tetragonal Ti4Sb2N [I4/mmm] by DFT (r2SCAN) => volume 17.3 Å³ per atom